Computed values

monoclinic Co$_3$Ir$_7$ in C2/m by r2SCAN (remark: metallic, and in good metals electrons carry most of the heat) -> bulk over shear modulus 1.76, longitudinal sound speed 5.31 km/s, transverse sound speed 3.02 km/s, mean sound speed 3.36 km/s, Debye temperature 421 K, minimum lattice thermal conductivity 1.1 W/(m K)